DFT results

We ran DFT (LDA) on a Ti1 V1 W1(100) slab (space group P4/nmm) (10.8 Å thick film) and found that its density of states within about 0.2 eV of the Fermi level is 1.291 states/eV per atom.
When a Ni1 Pt1 Sc1 Sn1(110) slab (space group F-43m) (9.0 Å thick film) is calculated with DFT (r2SCAN), the density of states within about 0.2 eV of the Fermi level is 0.619 states/eV per atom.
When an Ag3 Mg1(0001) slab (space group P63/mmc) (4.7 Å thick film) is calculated with BEEF-vdW, the density of states within about 0.2 eV of the Fermi level is 0.371 states/eV per atom.
When Hf1 N4 Ti1 Zr2 (space group P-6m2) is calculated with DFT (PBEsol), the density of states within about 0.2 eV of the Fermi level is 0.281 states/eV per atom, the shear modulus (Hill average) is 157.1 GPa, the Young's modulus (Hill average) is 394.8 GPa, the elastic constant C11 is 518.5 GPa, the elastic constant C12 is 152.0 GPa and the elastic constant C13 is 129.7 GPa.
We ran rMS-RPBEl on a B1 Ir1 N1 Sr1(100) slab (space group P4/nmm) (9.4 Å thick film) and found that its density of states within about 0.2 eV of the Fermi level is 0.602 states/eV per atom.
We ran DFT (PBEsol) on a La5 P4 S1(001) slab (space group I4/mmm) (14.9 Å thick film) and found that its density of states within about 0.2 eV of the Fermi level is 0.233 states/eV per atom.
We ran rVV10 on a sheet of Ge1 Sn1 Te3 (space group P-31m) (thickness of 3 layers) and found that its density of states within about 0.2 eV of the Fermi level is 0.429 states/eV per atom.
We ran DFT (PBEsol) on a Cr1 Mo4 V8(110) slab (space group C2/m) (7.6 Å thick film) and found that its density of states within about 0.2 eV of the Fermi level is 1.222 states/eV per atom.
When a Cu3 Sr1(11-20) slab (space group R-3m) (8.3 Å thick film) is calculated with vdW-DF-cx, the density of states within about 0.2 eV of the Fermi level is 0.421 states/eV per atom.
When Ti2InN (space group R3m) is calculated with DFT (PBEsol), the density of states within about 0.2 eV of the Fermi level is 0.560 states/eV per atom and the mean Fermi velocity is 2.732 10⁵ m/s.
When a Pt2 Sn3(10-11) slab (space group R-3c) (11.1 Å thick film) is calculated with mBEEF (remark: doubtful), the density of states within about 0.2 eV of the Fermi level is 0.519 states/eV per atom.
We ran DFT (r2SCAN) on an As2 S1 Sc6(010) slab (space group C2/m) (5.6 Å thick film) and found that its density of states within about 0.2 eV of the Fermi level is 1.022 states/eV per atom.
When an Ag7 Au4 Sb1(110) slab (space group C2/m) (11.2 Å thick film) is calculated with DFT (LDA), the density of states within about 0.2 eV of the Fermi level is 0.262 states/eV per atom.
We ran vdW-DF-C09 on an Ag1 Cu1 Zn2(11-20) slab (space group R-3m) (4.1 Å thick film) (remark: doubtful) and found that its density of states within about 0.2 eV of the Fermi level is 0.350 states/eV per atom.
When a sheet of Ta1 Te2 (space group P-6m2) (thickness of 4 layers) is calculated with DFT (LDA), the density of states within about 0.2 eV of the Fermi level is 0.928 states/eV per atom.
We ran r2SCAN+SOC on a Ru4 Sn6 Y1(001) slab (space group I-42m) (14.7 Å thick film) and found that its density of states within about 0.2 eV of the Fermi level is 0.447 states/eV per atom.
When a Hf1 In1 Pd2(110) slab (space group P4/mmm) (9.5 Å thick film) is calculated with hybrid DFT (HSE06), the density of states within about 0.2 eV of the Fermi level is 0.424 states/eV per atom.
We ran DFT (r2SCAN) on SrCaPtAl (space group R3m) and found that its density of states within about 0.2 eV of the Fermi level is 0.718 states/eV per atom and its mean Fermi velocity is 4.635 10⁵ m/s.
We ran hybrid DFT (HSE06) on the (100) surface of Ti2WB2 (space group P4/mbm) (6.0 Å film) and found that its density of states within about 0.2 eV of the Fermi level is 0.453 states/eV per atom.
We ran TASK on the (101) surface of CoIn2 (space group I4/mcm) (10.5 Å film) (remark: doubtful) and found that its density of states within about 0.2 eV of the Fermi level is 0.568 states/eV per atom.
When Nb8Au (space group I4/mmm) is calculated with MS1, the density of states within about 0.2 eV of the Fermi level is 0.858 states/eV per atom.
We ran hybrid DFT (HSE06) on an Au2 Rh1 Y1(100) slab (space group I-4m2) (12.5 Å thick film) and found that its density of states within about 0.2 eV of the Fermi level is 0.271 states/eV per atom.
When Cr1 F6 Na1 (space group Fm-3m) is calculated with PBEsol+SOC, the density of states within about 0.2 eV of the Fermi level is 0.959 states/eV per atom, the largest spin moment on one atom is 0.967 μB and the largest orbital moment on one atom, in size is 0.115 μB.
When an Ir2 Mn1 Ni6(001) slab (space group P-1) (21.6 Å thick film) is calculated with vdW-DF-C09 (remark: not the ground state), the density of states within about 0.2 eV of the Fermi level is 1.732 states/eV per atom, the spin polarisation near the Fermi level is -5.00 % and the largest spin moment on one atom is 2.839 μB.
When the (311) surface of L12 TiCo3 (space group Pm-3m) (6.4 Å film) is calculated with r2SCAN+rVV10 (remark: doubtful), the density of states within about 0.2 eV of the Fermi level is 0.744 states/eV per atom, the spin polarisation near the Fermi level is -60.29 % and the largest spin moment on one atom is 1.895 μB.
We ran hybrid DFT (HSE06) on an Ag3 Au2 In2(100) slab (space group C2/m) (9.6 Å thick film) and found that its density of states within about 0.2 eV of the Fermi level is 0.274 states/eV per atom.
When the (100) surface of Ag2In3 (space group P4/mbm) (11.2 Å film) is calculated with hybrid DFT (HSE06), the density of states within about 0.2 eV of the Fermi level is 0.300 states/eV per atom.
We ran HSEsol+SOC on L21 TaNi2Al and found that its density of states within about 0.2 eV of the Fermi level is 0.379 states/eV per atom and its mean Fermi velocity is 5.097 10⁵ m/s.
When a Ga1 Ni1 V4(100) slab (space group Cmmm) (7.8 Å thick film) is calculated with hybrid DFT (HSE06), the density of states within about 0.2 eV of the Fermi level is 0.653 states/eV per atom.
When Pd4NiIn5 (space group P4/mmm) is calculated with DFT (LDA), the density of states within about 0.2 eV of the Fermi level is 0.369 states/eV per atom.
When the (0001) surface of VRu3 (space group P63/mmc) (8.4 Å film) is calculated with HISS, the density of states within about 0.2 eV of the Fermi level is 0.660 states/eV per atom.
We ran rev-vdW-DF2 on an In1 Mg1 Pt1(110) slab (space group I4mm) (14.7 Å thick film) and found that its density of states within about 0.2 eV of the Fermi level is 0.367 states/eV per atom.